{"formula": "cubic cadmium selenide", "sg": "No. 216", "case": "point defect Sn_{Cd}, 1 out of 16", "xc": "HSE", "calculated maximum bandgap in the neighbourhood of the Fermi energy [eV]": 0.982, "calculated energy gap between occupied and unoccupied states [eV]": 0.982, "experiment": "undoped CdSe (sphalerite, F-43m): band gap = 1.7 eV (300 K, direct)"}
{"formula": "Fr2WBr6", "sg": "No. 225", "xc": "r2SCAN+rVV10", "N(E) within ~0.2 eV of EF [states/eV per atom]": 1.322}
{"formula": "NbMo3S7Se", "sg": "No. 6", "xc": "rev-vdW-DF2", "remark": "doubtful", "N(E) within ~0.4 eV of EF [states/eV per atom]": 0.271}
{"formula": "indium bismuthide", "sg": "No. 59", "case": "(010) surface plane, 16.9 Å thick film", "xc": "r²SCAN", "N(E) within ~0.2 eV of EF [states/eV per atom]": 0.438}
{"formula": "Sr2Sc2O5", "sg": "No. 12", "case": "(010) surface plane, 4.1 Å thick film", "xc": "r²SCAN", "E_vac − E_VBM [eV]": 4.4}
{"formula": "Sn2SiSe2S2", "sg": "No. 8", "xc": "r²SCAN", "ΔHf [eV per atom]": -0.5}
{"formula": "ScHf3N4", "sg": "Pm-3m", "xc": "PET-OMat-S (machine-learned potential)", "volume per atom [A^3/atom]": 12}
{"formula": "La2Ni2GeSi", "sg": "No. 187", "case": "point defect Pt_{Ni} (next to 3 Ge), 1 out of 8", "xc": "SevenNet-0 (machine-learned potential)", "substitution energy [eV]": -1.2}